{"compound": "interstitial N at the coincidence interface of B20 CoSi(001) with N-terminated TiN(111)", "system": "one impurity atom per 1.15 nm², near-coincidence match of 6:15 surface cells, in-plane rotation 0°, misfit accommodated by straining TiN 1.5% and -2.4%", "method": "RPBE", "remark": "not checked against measurements; an idealized interface, with no sites tried inside the TiN; the host has moments that may be an artifact; the interface was relaxed in a higher electronic state", "segregation energy from an interstitial site in bulk CoSi (negative if bound) (most stable site) [eV]": -2.84}